corundum-type Ti2O3 [R-3c], (11-20) surface, 10.1 Å film by DFT-HSE06 (remark: doubtful: this k-mesh is coarse for a metal) => conduction band minimum below the vacuum level 3.31 eV
RbIF, (101) thin film, slab thickness of about 8 Å, surface indexed in the ordered cell by DFT-PBEsol => conduction band minimum below the vacuum level 2.69 eV
(100) K₂CuVSe₄ surface [Fddd], 4.2-Å-thick slab by r2SCAN+rVV10 => conduction band minimum below the vacuum level 3.89 eV
(001) Ge surface [P4₂/mnm], 10.0 Å film with H-terminated surfaces by DFT-PBEsol => conduction band minimum below the vacuum level 3.65 eV
(010) Tl₂PdHgCl₆ surface [C2/m], 10.2-Å-thick slab by HLE17 => conduction band minimum below the vacuum level 6.31 eV
(100) K₂HOBr surface [P2₁/m], 12.6-Å-thick slab by HISS+SOC => conduction band minimum below the vacuum level 0.73 eV
(112̄0) anti-CdCl2-type Cs₂O surface, 8.3-Å-thick slab by PBE0@PBE => conduction band minimum below the vacuum level 0.86 eV; vs lab value: Cs2O (R-3m): electron affinity = 0.6 eV
Cs2TlCl5 [I4mm], (100) surface, 15.4 Å film by HISS+SOC => conduction band minimum below the vacuum level 4.33 eV